First-principles data

Q: What does PBEsol give for nitrogen replacing oxygen (3-fold site) in fergusonite GdNbO4 (1 out of 16)?
A: The substitution energy E_sub is 5.4 eV.

Task: estimate the PET-OMat-S (machine-learned potential) result for a (101) slab of Ta4IrCo in P4/mcc (9.8 Å thick film).
Answer: surface energy 2.5 J/m2

Q: What does vdW-DF2 give for Si substituting for Se (site 3 of 4) in 6R-TaSe2 in R3m (1 in 16) (remark: doubtful: it includes the strain energy of another functional's geometry)?
A: The substitution energy E_sub is 2.0 eV.

Task: estimate the HSE06 result for germanium replacing aluminum in KNaAl2Si2 in P4mm (1 out of 16) (remark: doubtful: the step to a band edge, which was taken from another method's bands, may not hold here).
Answer: computed energy separation between the highest filled and lowest empty states 0.000 eV

Q: What does WC give for a (110) slab of Pb3SnSe3Te in P4mm (12.6 Å thick film)?
A: The computed band gap is 0.5 eV.

Q: What does HSE06 give for W3Mo5 in Pmm2?
A: The density of states within about 0.4 eV of the Fermi energy is 0.399 states/eV per atom.

Q: What does MS-PBEl give for a neutral vacancy on the sulfur sublattice (site 2 of 3) in Ti3InS6 in P-3m1 (30-atom host supercell, chemical potentials taken from the elemental phases) (remark: doubtful: it includes the strain energy of another functional's geometry)?
A: The formation energy is 2.1 eV.

Task: estimate the HSE06 result for a (110) slab of MnAuAg in I4mm (11.8 Å thick film).
Answer: WF 4.3 eV